First-principles data

Ag₅Sr (F-43m), V_Ag (q = 0) (16-fold site), 24-site supercell
functional: DFT (r2SCAN)
average outward displacement of the defect's nearest neighbors: 0.015 angstrom
largest host-atom relaxation distance: 0.076 angstrom